Simulation summary

Within r2SCAN meta-GGA, HfAu5 (Cmmm) is found to have a wavelength (dip in reflectance) of 420 nm and a reflectance (dip in reflectance) of 39 %. YFe₂Ga₂B (P4/mmm) was studied in r2SCAN meta-GGA, where its wavelength (dip in reflectance) equals 420 nm and its reflectance (dip in reflectance) equals 39 %. Within r2SCAN meta-GGA, Cu₃AsS (P2₁/m) is found to have a wavelength (dip in reflectance) of 480 nm and a reflectance (dip in reflectance) of 11 %. Within r2SCAN meta-GGA, SrAgIn₂ (Cmcm) is found to have a wavelength (dip in reflectance) of 490 nm and a reflectance (dip in reflectance) of 58 %. Within r2SCAN meta-GGA, YZrRh (P6̄2m) is found to have a wavelength (dip in reflectance) of 550 nm and a reflectance (dip in reflectance) of 41 %. Within r2SCAN meta-GGA, Cu₆AlGe (Pmm2) is found to have a wavelength (dip in reflectance) of 560 nm and a reflectance (dip in reflectance) of 42 %. La₆Mg₂₃Ir (Fm3̄m) was studied in r2SCAN meta-GGA, where its wavelength (dip in reflectance) equals 440 nm and its reflectance (dip in reflectance) equals 59 %. SrAu₆Ge₃ (R3) was studied in r2SCAN meta-GGA, where its wavelength (dip in reflectance) equals 670 nm and its reflectance (dip in reflectance) equals 55 %. NaPd₂Ge₂ (I4/mmm) was studied in r2SCAN meta-GGA, where its wavelength (dip in reflectance) equals 520 nm and its reflectance (dip in reflectance) equals 50 %. ZnAl (R3̄m) was studied in r2SCAN meta-GGA, where its wavelength (dip in reflectance) equals 670 nm and its reflectance (dip in reflectance) equals 83 %. V₄Mo₄Cr (I4/mmm) was studied in r2SCAN meta-GGA, where its wavelength (dip in reflectance) equals 410 nm and its reflectance (dip in reflectance) equals 56 %. NiRuCuSi (F4̄3m) was studied in r2SCAN meta-GGA, where its wavelength (dip in reflectance) equals 430 nm and its reflectance (dip in reflectance) equals 41 %. Within r²SCAN+rVV10, KEuS2 (R-3m) is found to have a wavelength (dip in reflectance) of 570 nm and a reflectance (dip in reflectance) of 11 %. Hf₂TiAl₃ (P6₃/mmc) was studied in r2SCAN meta-GGA, where its wavelength (dip in reflectance) equals 540 nm and its reflectance (dip in reflectance) equals 50 %. Y₃Sc₄Ir₄ (Immm) was studied in r2SCAN meta-GGA, where its wavelength (dip in reflectance) equals 480 nm and its reflectance (dip in reflectance) equals 44 %. LaScPt₂Zn₂ (P3̄m1) was studied in r2SCAN meta-GGA, where its wavelength (dip in reflectance) equals 490 nm and its reflectance (dip in reflectance) equals 39 %. Tl3Au2Br7 (I4/mmm) was studied in r²SCAN+rVV10, where its wavelength (dip in reflectance) equals 580 nm and its reflectance (dip in reflectance) equals 9 %. Within r²SCAN+rVV10, CaLaTeSe (R3m) is found to have a wavelength (dip in reflectance) of 600 nm and a reflectance (dip in reflectance) of 13 %. LaIr₃Ge₂ (P6/mmm) was studied in r2SCAN meta-GGA, where its wavelength (dip in reflectance) equals 420 nm and its reflectance (dip in reflectance) equals 38 %. ScNi₂Sb (P6₃/mmc) was studied in r2SCAN meta-GGA, where its wavelength (dip in reflectance) equals 470 nm and its reflectance (dip in reflectance) equals 39 %. Within r2SCAN meta-GGA, Mg₂NiCuGe₂ (Ibam) is found to have a wavelength (dip in reflectance) of 530 nm and a reflectance (dip in reflectance) of 33 %. Within r2SCAN meta-GGA, ScTiRuRh (P4mm) is found to have a wavelength (dip in reflectance) of 420 nm and a reflectance (dip in reflectance) of 48 %. Ca₅Ni₂As (I4/mcm) was studied in r2SCAN meta-GGA, where its wavelength (dip in reflectance) equals 470 nm and its reflectance (dip in reflectance) equals 37 %. Sr₂AlRhO₆ (Fm3̄m) was studied in r2SCAN meta-GGA, where its wavelength (dip in reflectance) equals 490 nm and its reflectance (dip in reflectance) equals 8 %. Y₃NiIn₂Ga₃ (P6̄2m) was studied in r2SCAN meta-GGA, where its wavelength (dip in reflectance) equals 470 nm and its reflectance (dip in reflectance) equals 48 %. Within r2SCAN meta-GGA, CaNi₂SiAs (I4mm) is found to have a wavelength (dip in reflectance) of 600 nm and a reflectance (dip in reflectance) of 34 %. Rh₂TiAl (I4/mmm) was studied in r2SCAN meta-GGA, where its wavelength (dip in reflectance) equals 640 nm and its reflectance (dip in reflectance) equals 47 %. Ru₆GaAl₅ (Immm) was studied in r2SCAN meta-GGA, where its wavelength (dip in reflectance) equals 540 nm and its reflectance (dip in reflectance) equals 22 %. Within r²SCAN+rVV10, CaMgBi₂ (I4/mmm) is found to have a wavelength (dip in reflectance) of 700 nm and a reflectance (dip in reflectance) of 27 %. Within r2SCAN meta-GGA, Sr₂AgAl₄Si₃ (P4̄m2) is found to have a wavelength (dip in reflectance) of 600 nm and a reflectance (dip in reflectance) of 53 %. RhPd₂Ga₃ (P4/mmm) was studied in r2SCAN meta-GGA, where its wavelength (dip in reflectance) equals 460 nm and its reflectance (dip in reflectance) equals 40 %. Pt₃Te₈ (R3̄) was studied in r²SCAN+rVV10, where its wavelength (dip in reflectance) equals 520 nm and its reflectance (dip in reflectance) equals 52 %.